Calculated properties

Calculations on TaMoS2Te2 (P3m1, trigonal) with rVV10 yield a cell length a of 3.471 Å and a lattice constant c of 26.64 Å.

With DFT (PBEsol), we obtain for MgFeCo3O8 (R-3m, rhombohedral) a cell length a of 5.546 Å and a lattice constant c of 14.51 Å.

With DFT (PBEsol), we obtain for Mn on the Co site (12-fold site) in YCo9Si2 (I41/amd, tetragonal) (1 in 18) a cell length a of 9.547 Å, a lattice constant c of 6.203 Å, an average nearest-neighbor distance at the 12-coordinate dopant site of 2.571 Å and a volumetric strain based on volume per atom of 0.756 %.

With DFT (PBEsol), we obtain for Zn on the Ge site in Fe3Ge (Fm-3m, cubic) (1 in 8) a cell length a of 5.636 Å, an average nearest-neighbor distance at the 8-coordinate dopant site of 2.462 Å and a volumetric strain based on volume per atom of 0.228 %.

Calculations on BaPd3Ga2 (P6/mmm, hexagonal) with r2SCAN meta-GGA yield a cell length a of 5.792 Å and a lattice constant c of 3.971 Å.

With r2SCAN meta-GGA, we obtain for Si on the P site (site 1 of 6) in InAlP2 (Pm, monoclinic) (1 in 12) a cell length a of 7.021 Å, a b of 3.981 Å, a lattice constant c of 9.924 Å, an average nearest-neighbor distance at the 4-coordinate dopant site of 2.526 Å and a volumetric strain based on volume per atom of 0.700 %.

With DFT (PBEsol), we obtain for GdCu4Ga (F-43m, cubic) a cell length a of 7.035 Å, a density of 9.181 g/cc, a nearest-neighbor distance averaged over all atoms of 2.619 Å and an avg. distance from Gd to its 16 NNs of 2.950 Å.

With DFT (PBEsol), we obtain for O on the C site in Mn3GeC (I4/mcm, tetragonal) (1 in 8) (remark: doubtful) a cell length a of 5.191 Å, a lattice constant c of 7.835 Å, an average nearest-neighbor distance at the 6-coordinate dopant site of 1.937 Å and a volumetric strain based on volume per atom of -0.672 %.

With r2SCAN meta-GGA, we obtain for CeFe2P2 (I4/mmm, tetragonal) a cell length a of 3.786 Å, a lattice constant c of 10.24 Å, a density of 7.098 g/cc, a nearest-neighbor distance averaged over all atoms of 2.355 Å and a minimum nearest-neighbour distance of 2.179 Å.

With r2SCAN meta-GGA, we obtain for S on the N site (site 2 of 2) in orthorhombic ZnSiN2 (1 in 16) a cell length a of 5.339 Å, a b of 6.359 Å, a lattice constant c of 5.101 Å, an average nearest-neighbor distance at the 2-coordinate dopant site of 2.165 Å and a volumetric strain based on volume per atom of 5.329 %.

Calculations on Ag on the Cu site in rhombohedral LaCuO3 (1 in 8) with r2SCAN meta-GGA yield a cell length a of 5.536 Å, a lattice constant c of 13.23 Å, an average nearest-neighbor distance at the 6-coordinate dopant site of 2.072 Å and a volumetric strain based on volume per atom of 2.310 %.

Calculations on Pb on the Ga site in GaAl5 (P-3m1, trigonal) (1 in 4) with r2SCAN meta-GGA yield a cell length a of 2.890 Å, a lattice constant c of 13.97 Å, an average nearest-neighbor distance at the 12-coordinate dopant site of 2.963 Å and a volumetric strain based on volume per atom of 4.817 %.

Calculations on La on the Ba site (10-fold site) in Ba4Al5 (P63/mmc, hexagonal) (1 in 16) with r2SCAN meta-GGA yield a cell length a of 6.070 Å, a lattice constant c of 17.87 Å, an average nearest-neighbor distance at the 10-coordinate dopant site of 3.502 Å and a volumetric strain based on volume per atom of -1.427 %.

Calculations on O on the P site (site 4 of 4) in Nb8As3P5 (Amm2, orthorhombic) (1 in 10) with r2SCAN meta-GGA yield a cell length a of 3.344 Å, a b of 6.757 Å, a lattice constant c of 23.09 Å, an average nearest-neighbor distance at the 6-coordinate dopant site of 2.461 Å and a volumetric strain based on volume per atom of -1.691 %.

With r2SCAN meta-GGA, we obtain for V2MoGe2 (P4/mbm, tetragonal) a cell length a of 6.588 Å, a lattice constant c of 3.307 Å, a density of 7.938 g/cc, a nearest-neighbor distance averaged over all atoms of 2.505 Å and an avg. distance from V to its 6 NNs of 2.553 Å.

With r2SCAN meta-GGA, we obtain for Ti on the Mo site in A15 Mo3Ir (1 in 24) a cell length a of 4.967 Å, an average nearest-neighbor distance at the 14-coordinate dopant site of 2.884 Å and a volumetric strain based on volume per atom of 0.002 %.